DFT results

| Formula | Symmetry | Theory | Remark | Result |
|---|---|---|---|---|
| C1 Ga1 Mn4 | I422, no. 97 | HISS | not the ground state; doubtful | electronic density of states near the Fermi level (within about 0.2 eV) 0.314 states/eV per atom |
| Al1 Mo1 V4 | P4/mmm, no. 123 | r2SCAN | - | electronic density of states near the Fermi level (within about 0.2 eV) 0.785 states/eV per atom; Drude plasma energy ħω_p averaged over directions 3.783 eV; in-plane Drude plasma frequency 4.056 eV; c-axis Drude plasma frequency 3.165 eV; direction-averaged ρλ 12.33 10⁻¹⁶ Ω m²; product of resistivity and electron mean free path in the ab plane 11.02 10⁻¹⁶ Ω m² |
| N5 Nb2 Ti2 V1 | P3m1, no. 156 | PBEsol | - | electronic density of states near the Fermi level (within about 0.2 eV) 0.503 states/eV per atom; Hill shear modulus 200.7 GPa; modulus of elasticity (Hill average) 495.7 GPa; single-crystal elastic constant C11 566.8 GPa; single-crystal elastic constant C12 191.0 GPa; single-crystal elastic constant C13 122.1 GPa |
| C1 N2 Nb4 | I-4m2, no. 119 | PBEsol | - | electronic density of states near the Fermi level (within about 0.2 eV) 0.468 states/eV per atom; Hill shear modulus 158.2 GPa; modulus of elasticity (Hill average) 401.6 GPa; single-crystal elastic constant C11 647.0 GPa; single-crystal elastic constant C12 105.2 GPa; single-crystal elastic constant C13 135.0 GPa |